compound & space group & theory & volume [Å³ per atom] \\
\hline
TmFe2In & Fm-3m & PBEsol & 16.3 \\